Simulation summary

compound & case & functional & remark & adsorption energy before reaction (negative if bound) [eV] & reaction energy (from the separated reactants to the separated products) [eV] & reaction energy (from the separated reactants to the separated products, at the best site found) [eV] & reaction energy (from the separated reactants to the adsorbed products, before desorption) [eV] & desorption energy of the gaseous product [eV] \\
\hline
hydroxylated α-cristobalite SiO₂(101) (single silanols, 4.9 OH/nm²) & reaction O-H* + Al(NMe2)3 → O-Al(NMe2)2* + HNMe2 (first ligand exchange), simulation cell of area 1.63 nm² & HSE06-D3(BJ)//r2SCAN+rVV10 & not checked against measurements & -1.59 & -1.41 & -2.13 & -3.19 & 1.78 \\